Crystal	Case	Functional	Remark	Result
gaseous ScH(OMe)2	name: hydridodimethoxoscandium	ωB97M-V//ωB97X-D3(BJ)	not checked against measurements	vertical ionization potential 9.48 eV; adiabatic ionization energy 8.71 eV; EA_vert 0.07 eV; adiabatic EA 0.30 eV; anion vertical detachment energy 0.49 eV
gaseous WF5(OSiMe3)	name: pentafluoro(trimethylsiloxo)tungsten	ωB97M-V//ωB97X-D3(BJ)	not checked against measurements	vertical ionization potential 11.25 eV; adiabatic ionization energy 9.98 eV; EA_vert 1.97 eV; adiabatic EA 2.62 eV; anion vertical detachment energy 3.36 eV
gaseous Sn(acac)	name: (acetylacetonato)tin	r2SCAN-D4//ωB97X-D3(BJ)	not checked against measurements	vertical ionization potential 5.85 eV; adiabatic ionization energy 5.67 eV; EA_vert 0.19 eV
gaseous InMe(NMe2)2	name: bis(dimethylamido)(methyl)indium	r2SCAN-D4//ωB97X-D3(BJ)	not checked against measurements	vertical ionization potential 6.74 eV; adiabatic ionization energy 6.67 eV; adiabatic EA 0.73 eV; anion vertical detachment energy 1.24 eV
gaseous GeF	name: fluorogermylidyne radical	CCSD(T)//ωB97X-D3(BJ)	not checked against measurements	vertical ionization potential 7.61 eV; adiabatic ionization energy 7.50 eV; EA_vert 0.90 eV; adiabatic EA 0.97 eV; anion vertical detachment energy 1.07 eV
gaseous SeOF2	name: difluorooxoselenium	ωB97M-V//ωB97X-D3(BJ)	not checked against measurements	vertical ionization potential 12.23 eV; adiabatic ionization energy 11.79 eV; EA_vert 0.01 eV; anion vertical detachment energy 3.77 eV
gaseous Ta(NtBu)Cl	name: (tert-butylimido)chlorotantalum	PBE0-D3(BJ)//ωB97X-D3(BJ)	not checked against measurements	vertical ionization potential 7.02 eV; adiabatic ionization energy 6.79 eV; EA_vert 1.28 eV; adiabatic EA 1.57 eV; anion vertical detachment energy 1.84 eV
gaseous AlMe2(iBu)	name: isobutyldimethylaluminium	B2GP-PLYP-D3(BJ)//ωB97X-D3(BJ)	-	vertical ionization potential 9.07 eV; adiabatic ionization energy 8.18 eV
gaseous TiHCl3	name: trichlorohydridotitanium	B2GP-PLYP-D3(BJ)//ωB97X-D3(BJ)	not checked against measurements	vertical ionization potential 11.85 eV; IE_ad (rearranged cation structure) 9.19 eV; EA_vert 1.84 eV; adiabatic EA 2.37 eV; anion vertical detachment energy 2.78 eV
gaseous Htriaz	name: 1,3-diisopropyltriazene	B2GP-PLYP-D3(BJ)//ωB97X-D3(BJ)	-	vertical ionization potential 8.72 eV
gaseous RhCp(CO)(NCMe)	name: (acetonitrile)(carbonyl)(cyclopentadienyl)rhodium	ωB97M-V//ωB97X-D3(BJ)	not checked against measurements	vertical ionization potential 6.27 eV; adiabatic ionization energy 6.00 eV; adiabatic EA with rearrangement of the anion 0.54 eV; vertical detachment energy (VDE) of the structurally rearranged anion 2.03 eV
gaseous SiFCl	name: chlorofluorosilylene	ωB97M-V//ωB97X-D3(BJ)	-	vertical ionization potential 10.53 eV; adiabatic ionization energy 10.12 eV; adiabatic EA 0.66 eV
gaseous SeO2Br	name: bromodioxoselenium	r2SCAN-D4//ωB97X-D3(BJ)	not checked against measurements	vertical ionization potential 10.92 eV; IE_ad (rearranged cation structure) 9.27 eV; EA_vert 3.71 eV; adiabatic EA 4.28 eV; anion vertical detachment energy 4.46 eV
gaseous AlMeCl2	name: dichloro(methyl)aluminium	CCSD(T)//ωB97X-D3(BJ)	-	vertical ionization potential 11.32 eV; adiabatic ionization energy 10.26 eV
gaseous MoH2Cl4	name: tetrachlorodihydridomolybdenum	B2GP-PLYP-D3(BJ)//ωB97X-D3(BJ)	not checked against measurements; the neutral has a lower form	vertical ionization potential 10.05 eV; adiabatic IP (cation fragments into a weakly bound complex) 7.10 eV; EA_vert 3.23 eV; adiabatic EA with rearrangement of the anion 3.79 eV
gaseous GeCl2(OMe)	name: dichloro(methoxo)germanium	r2SCAN-D4//ωB97X-D3(BJ)	not checked against measurements	vertical ionization potential 9.08 eV; adiabatic ionization energy 8.12 eV; EA_vert 2.31 eV; adiabatic EA 3.36 eV; anion vertical detachment energy 4.11 eV